Calculated properties

Substitutional chlorine in cubic diamond (carbon) (charge +2, spin 1/2, about C3v symmetry, nucleus: Cl with 4 C at 1.73 to 2.05 Å, part of the defect, 2.05 Å from the atom with the most spin) was studied in PBEsol on HSE06 geometries (remark: the isotropic part lacks core polarization; in a test radical the isotropic part was over 25% off the all-electron value), where its isotropic ³⁵Cl hyperfine coupling a equals 34.9 MHz and its axial ³⁵Cl hyperfine coupling b (A∥ = a + 2b) equals 29.6 MHz.
Within DD-PBE0 on HSE06 geometries, a chlorine-on-carbon substitution in 3C-silicon carbide (3C polytype, charge +2, spin 1/2, about Td symmetry, nucleus: Cl with 4 Si at 2.30 to 2.31 Å, part of the defect, 2.3 Å from the atom with the most spin) (remark: the cell is far too small for this state; the isotropic part lacks core polarization) is found to have an isotropic ³⁵Cl hyperfine coupling a of 96.2 MHz and an axial ³⁵Cl hyperfine coupling b (A∥ = a + 2b) of 0.00 MHz.